Computed values

Within r²SCAN, La15Y4Mg (No. 123) is found to have a net magnetization of 0.00 μB per atom.

Within r²SCAN, Ba2CaPt4Sn3 (P-4m2) is found to have a D_calc of 9.66 g/cc.